DFT results

r2SCAN+U run on Sr2ScMoO6 (#14) finished: single-axis rms displacement u_rms (Sr, 298 K) = 0.087 angstrom, single-axis rms displacement u_rms (Sc, 298 K) = 0.061 angstrom, single-axis rms displacement u_rms (Mo, 298 K) = 0.054 angstrom, single-axis rms displacement u_rms (O, 298 K) = 0.090 angstrom
r2SCAN+rVV10 run on Ba6SeS5 (#12), at 300 K finished: lattice thermal conductivity (k_L) = 5.4 W/m·K, κ_lat without phonon-isotope scattering = 5.4 W/m·K, lattice thermal conductivity κ_L for 100 nm grains = 2.8 W/m·K, thermal diffusivity due to phonons = 4.5 mm²/s, volumetric heat capacity at constant volume = 1.20 MJ/(m³ K), heat-capacity-weighted anharmonic phonon linewidth as a percentage of frequency = 2.2
r2SCAN+U run on CaCoFeF6 (#102) finished: phonon cut-off frequency ν_max = 521 cm⁻¹, highest LO phonon frequency at Γ = 521 cm⁻¹, ⟨ω_ph⟩ = 254 cm⁻¹, Θ_D from the first moment of the phonon DOS = 487 K, maximum phonon gap width Δω_max = 0 cm⁻¹, zero-point energy = 47.2 meV/atom
r2SCAN run on MgSnTeO6 (#163), at 300 K finished: lattice thermal conductivity (k_L) = 8.9 W/m·K, κ_lat without phonon-isotope scattering = 9.2 W/m·K, lattice thermal conductivity κ_L for 100 nm grains = 5.9 W/m·K, thermal diffusivity due to phonons = 3.5 mm²/s, volumetric heat capacity at constant volume = 2.56 MJ/(m³ K), heat-capacity-weighted anharmonic phonon linewidth as a percentage of frequency = 1.3
r2SCAN+rVV10 run on CuAu-ordered Ga2SbAs (#115) finished: vibrational free energy F_vib at T = 50 K = 30 meV/atom, vibrational free energy F_vib at T = 100 K = 25 meV/atom, vibrational free energy F_vib at T = 200 K = 5 meV/atom, vibrational free energy F_vib at T = 298 K = -27 meV/atom, vibrational free energy F_vib at T = 600 K = -166 meV/atom, vibrational free energy F_vib at T = 1000 K = -410 meV/atom
r2SCAN run on La3ZnAlS7 (#173) finished: highest polar LO phonon frequency = 486 cm⁻¹
r2SCAN+rVV10 run on PbSnTe2 (#160) finished: barrier height for polarisation switching, upper bound = 77.9 meV/atom, upper bound on the polar well depth = -53.0 meV/atom, upper limit of the intrinsic coercive field = 19.6 MV/cm, energy difference ΔE (non-polar reference minus polar structure) = -53.0 meV/atom
r2SCAN run on Y2GaSbO7 (Imma) finished: Y-projected mean phonon frequency = 172 cm⁻¹, Ga-projected mean phonon frequency = 226 cm⁻¹, Sb-projected mean phonon frequency = 254 cm⁻¹, O-projected mean phonon frequency = 450 cm⁻¹
r2SCAN run on BaYMgNbO6 (#1) finished: α_h = 4.65, polaron binding energy for holes = 363 meV, average LO phonon energy = 73 meV
r2SCAN+U run on Mn2FeNbO6 (#146), at 600 K finished: grain-interior phonon thermal conductivity parallel to a at 100 nm grain size = 2.5 W/m·K, b-axis lattice thermal conductivity of a single 100 nm grain = 2.5 W/m·K, lattice contribution to the thermal conductivity along c within one grain of size 100 nm = 2.2 W/m·K
r2SCAN run on LiB13C2 (Imma) finished: mean Li on-site force constant = 25 N/m, mean B on-site force constant = 376 N/m, mean C on-site force constant = 552 N/m
r2SCAN run on BaCaMg17 (R3m) finished: EPC constant λ = 0.31, percentage of the electron-phonon coupling constant λ from the three lowest branches = 11 %, critical temperature for superconductivity = 0.00 K, superconducting Tc from anisotropic theory = 0.00 K, electronic heat capacity coefficient renormalised by electron-phonon coupling = 31 mJ/(K² mol of formula units), sum of the spin-up and spin-down DOS at the Fermi energy = 0.52 per eV per atom
r2SCAN run on NaSn2(AsO4)3 (#167) (remark: has imaginary modes; without LO-TO splitting) finished: maximum zone-center phonon frequency (no LO-TO splitting) = 1010 cm⁻¹
r2SCAN run on K3Cu(CN)4 (R3c) finished: vibrational frequency with the highest IR intensity = 2113 cm⁻¹, integrated intensity of the strongest infrared absorption band = 853 km/mol, summed IR intensity ΣI_IR = 2189 km/mol, highest polar LO phonon frequency = 2143 cm⁻¹
r2SCAN run on Cu2ZnO4 (#141) finished: vibrational free energy F_vib at T = 50 K = 69 meV/atom, vibrational free energy F_vib at T = 100 K = 68 meV/atom, vibrational free energy F_vib at T = 200 K = 59 meV/atom, vibrational free energy F_vib at T = 298 K = 43 meV/atom, vibrational free energy F_vib at T = 600 K = -42 meV/atom, vibrational free energy F_vib at T = 1000 K = -209 meV/atom
r2SCAN run on La3AgSiSe7 (P63) finished: minimum Si–Se interatomic distance = 2.25 angstrom, minimum Ag–Se interatomic distance = 2.56 angstrom, minimum La–Se interatomic distance = 3.05 angstrom
r2SCAN run on Lu3Y13O24 (#1) finished: vibrational frequency with the highest IR intensity = 360 cm⁻¹, integrated intensity of the strongest infrared absorption band = 3256 km/mol, summed IR intensity ΣI_IR = 32813 km/mol, highest polar LO phonon frequency = 620 cm⁻¹
r2SCAN+rVV10 run on C10H8MnO6 (#15) finished: vibrational free energy F_vib at T = 50 K = 189 meV/atom, vibrational free energy F_vib at T = 100 K = 188 meV/atom, vibrational free energy F_vib at T = 200 K = 182 meV/atom, vibrational free energy F_vib at T = 298 K = 172 meV/atom, vibrational free energy F_vib at T = 600 K = 120 meV/atom, vibrational free energy F_vib at T = 1000 K = 13 meV/atom
HSE06 with spin–orbit coupling run on Li2CrO4 (#148), n-type conduction (remark: The electrons are so heavy that they may hop rather than move in bands, which the calculation assumes) finished: Seebeck coefficient S at T = 600 K and doping concentration 1e+18 cm⁻³ = -862 μV/K, Seebeck coefficient S at T = 600 K and doping concentration 1e+19 cm⁻³ = -664 μV/K, Seebeck coefficient S at T = 600 K and doping concentration 1e+20 cm⁻³ = -465 μV/K, Seebeck coefficient S at T = 600 K and doping concentration 1e+21 cm⁻³ = -266 μV/K
r2SCAN run on Mg3WO6 (R-3) finished: calculated band-gap energy = 3.76 eV
r2SCAN+rVV10 and r2SCAN run on Cd2SeS (#156) finished: C11 = 78.8 GPa, C12 = 50.6 GPa, C13 = 43.7 GPa, C33 = 88.8 GPa, C44 = 12.6 GPa, C14 = -0.9 GPa
r2SCAN run on Mg4SiS6 (Cc) finished: peak center of the strongest Raman line = 427 cm⁻¹, percentage share of the strongest Raman line in the spectrum's area = 29, scattering efficiency of the strongest Raman-active phonon = 260 ×10⁻⁹ per cm per sr, spectrally integrated Raman efficiency (all bands) = 910 ×10⁻⁹ per cm per sr, directionally averaged high-frequency permittivity = 4.22
r2SCAN run on antifluorite Na2O finished: calculated band-gap energy = 2.62 eV
r2SCAN run on ZnGaPS (#160) finished: Zn-projected mean phonon frequency = 147 cm⁻¹, Ga-projected mean phonon frequency = 183 cm⁻¹, P-projected mean phonon frequency = 324 cm⁻¹, S-projected mean phonon frequency = 271 cm⁻¹
r2SCAN run on LuWO4Cl (P-1), at 300 K finished: a-axis lattice thermal conductivity = 2.5 W/m·K, κ_ph ∥ b = 2.9 W/m·K, c-axis phonon thermal conductivity k_ph = 2.5 W/m·K
r2SCAN+rVV10 run on MgHgTe2 (#122) finished: single-axis rms displacement u_rms (Mg, 0 K) = 0.064 angstrom, single-axis rms displacement u_rms (Hg, 0 K) = 0.048 angstrom, single-axis rms displacement u_rms (Te, 0 K) = 0.044 angstrom
r2SCAN run on Nb2O3 (#148) finished: highest polar LO phonon frequency = 723 cm⁻¹
r2SCAN run on BaNbF7 (#11) finished: F a-axis RMS displacement at 298 K = 0.143 angstrom, √⟨u_b²⟩ of F at 298 K = 0.153 angstrom, F c-axis RMS displacement at 298 K = 0.148 angstrom
r2SCAN run on hexagonal GaTe (#194) finished: temperature derivative of the conduction band minimum energy at 300 K without thermal expansion = -0.23 meV/K, zero-point renormalization of the conduction band minimum at fixed lattice parameters = -18 meV, conduction band edge shift at 300 K (fixed lattice) = -74 meV
HSE06 with spin–orbit coupling run on BiTe2 (#12), free holes finished: Seebeck coefficient S at T = 900 K and doping concentration 1e+18 cm⁻³ = 8 μV/K, Seebeck coefficient S at T = 900 K and doping concentration 1e+19 cm⁻³ = 81 μV/K, Seebeck coefficient S at T = 900 K and doping concentration 1e+20 cm⁻³ = 210 μV/K, Seebeck coefficient S at T = 900 K and doping concentration 1e+21 cm⁻³ = 93 μV/K
r2SCAN+U run on SrV4O9 (#85) finished: phonon cut-off frequency ν_max = 1072 cm⁻¹, highest LO phonon frequency at Γ = 1072 cm⁻¹, ⟨ω_ph⟩ = 399 cm⁻¹, Θ_D from the first moment of the phonon DOS = 765 K, maximum phonon gap width Δω_max = 272 cm⁻¹, zero-point energy = 74.1 meV/atom
r2SCAN with spin–orbit coupling run on Y2TiMoO8 (I-4), holes finished: Seebeck coefficient S at T = 300 K and doping concentration 1e+18 cm⁻³ = 762 μV/K, Seebeck coefficient S at T = 300 K and doping concentration 1e+19 cm⁻³ = 564 μV/K, Seebeck coefficient S at T = 300 K and doping concentration 1e+20 cm⁻³ = 367 μV/K, Seebeck coefficient S at T = 300 K and doping concentration 1e+21 cm⁻³ = 183 μV/K